Calculated properties

At the PET-MAD-S 1.6 (machine-learned potential) level, InAl2P3 [I-4m2] shows a V/N of 22.1 Å^3/atom.
In experiments on TaB2 (P6/mmm), the Debye temperature is 452 K (calorimetric, low temperature, acoustic modes only convention, low-temperature heat capacity). According to GGA-PBEsol, AlB2-type TaB2 [P6/mmm] has a Debye temperature derived from elastic moduli of 659.7 K.